{"compound": "gaseous Cr(CO)4(CNMe)", "system": "name: tetracarbonyl(methyl isocyanide)chromium", "method": "G0W0@ωB97X-D3(BJ)//ωB97X-D3(BJ)", "remark": "not checked against measurements", "ionisation energy of occupied level 13, counted from the highest, degenerate levels grouped [eV]": 16.9, "ionisation energy of occupied level 14, counted from the highest, degenerate levels grouped [eV]": 17.9, "ionisation energy of occupied level 15, counted from the highest, degenerate levels grouped [eV]": 18.3, "ionisation energy of occupied level 16, counted from the highest, degenerate levels grouped [eV]": 18.9, "ionisation energy of occupied level 17, counted from the highest, degenerate levels grouped [eV]": 18.9, "ionisation energy of occupied level 18, counted from the highest, degenerate levels grouped [eV]": 25.4}